Calculations on the cadmium arsenide CdAs2 (#98) (-2.25% uniaxial strain parallel to [110]) with TM yield a longitudinal stress in uniaxial tension (+) or compression (−) of -1.450 GPa.

With DFT (r2SCAN), we obtain for the Nb-Ga compound NbGa3 (#139) (+0.8% uniaxial strain parallel to [001]) a longitudinal stress in uniaxial tension (+) or compression (−) of 2.020 GPa.

Calculations on 2H-MoTe2 (#194) (-1% uniaxial strain parallel to [0001]) with DFT (LDA) yield a longitudinal stress in uniaxial tension (+) or compression (−) of -0.569 GPa.

With r²SCAN+D3(BJ), we obtain for N (#15) (+2% [001] uniaxial strain, lateral dimensions fixed) a longitudinal stress in uniaxial tension (+) or compression (−) of 0.180 GPa and an energy difference ΔE with respect to the unstrained lattice of -0.665 meV/atom.

Calculations on LiHSe (Cc) (-0.8% uniaxial strain along [001]) with MS1 (remark: doubtful: the cells may differ in a second way, such as a distortion that only some of them made, so their differences needn't come from the stated change) yield a longitudinal stress in uniaxial tension (+) or compression (−) of -0.156 GPa.

With DFT (r2SCAN), we obtain for gamma-Ge3N4 (#227) (+2% [001] uniaxial strain, lateral dimensions fixed) a longitudinal stress in uniaxial tension (+) or compression (−) of 7.607 GPa.

With MACE-MPA-0 (machine-learned potential), we obtain for WRu4Al3 (I4/mmm) (-2.25% uniaxial strain along [100], other dimensions held) a longitudinal stress in uniaxial tension (+) or compression (−) of -11.41 GPa.

Calculations on gamma-WO3 (-1% uniaxial strain parallel to [100]) with DFT (r2SCAN) yield a longitudinal stress in uniaxial tension (+) or compression (−) of 0.705 GPa.